Computed values

Formula  Space group  Functional  Result
PtSiS  Pca21  r2SCAN shifted to the HSE06 gap  calculated absorption onset energy minus bandgap 0.50 eV; lowest photon energy with direct absorption coefficient α_dir ≥ 10 μm⁻¹ 2.49 eV; direct absorption coefficient at 589 nm 0.00 per μm; ideal solar cell efficiency for a 0.5 μm thick absorber with direct absorption only 12.1 %
triclinic CaV2O4  P1  r2SCAN+U shifted to the HSE06 gap  calculated absorption onset energy minus bandgap 0.44 eV; lowest photon energy with direct absorption coefficient α_dir ≥ 10 μm⁻¹ 3.22 eV; direct absorption coefficient at 589 nm 0.00 per μm; ideal solar cell efficiency for a 0.5 μm thick absorber with direct absorption only 9.5 %
trigonal CsPuVI6  P312  r2SCAN+U+rVV10 shifted to the HSE06 gap  calculated absorption onset energy minus bandgap 0.14 eV; lowest photon energy with direct absorption coefficient α_dir ≥ 10 μm⁻¹ 4.55 eV; direct absorption coefficient at 589 nm 0.00 per μm; ideal solar cell efficiency for a 0.5 μm thick absorber with direct absorption only 6.3 %
monoclinic Zn3Te2Se  Cc  r2SCAN+rVV10 shifted to the HSE06 gap  calculated absorption onset energy minus bandgap 0.07 eV; lowest photon energy with direct absorption coefficient α_dir ≥ 10 μm⁻¹ 3.38 eV; direct absorption coefficient at 589 nm 0.00 per μm; ideal solar cell efficiency for a 0.5 μm thick absorber with direct absorption only 15.8 %
orthorhombic Li2ZrSe2S  Immm  r2SCAN shifted to the HSE06 gap  calculated absorption onset energy minus bandgap 0.43 eV; lowest photon energy with direct absorption coefficient α_dir ≥ 10 μm⁻¹ 1.99 eV; direct absorption coefficient at 589 nm 13 per μm; ideal solar cell efficiency for a 0.5 μm thick absorber with direct absorption only 19.5 %
triclinic Li4FeO4  P-1  r2SCAN+U shifted to the HSE06 gap  calculated absorption onset energy minus bandgap 0.08 eV; lowest photon energy with direct absorption coefficient α_dir ≥ 10 μm⁻¹ 2.03 eV; ideal solar cell efficiency for a 0.5 μm thick absorber with direct absorption only 23.7 %
tetragonal K2BaNp2S7  I4/mmm  r2SCAN+rVV10 shifted to the HSE06 gap  calculated absorption onset energy minus bandgap 0.00 eV; lowest photon energy with direct absorption coefficient α_dir ≥ 10 μm⁻¹ 1.42 eV; direct absorption coefficient at 589 nm 13 per μm; ideal solar cell efficiency for a 0.5 μm thick absorber with direct absorption only 32.9 %
rhombohedral MgWF6  R-3  r2SCAN+U shifted to the HSE06 gap  calculated absorption onset energy minus bandgap 0.09 eV; lowest photon energy with direct absorption coefficient α_dir ≥ 10 μm⁻¹ 6.18 eV; direct absorption coefficient at 589 nm 0.00 per μm; ideal solar cell efficiency for a 0.5 μm thick absorber with direct absorption only 1.7 %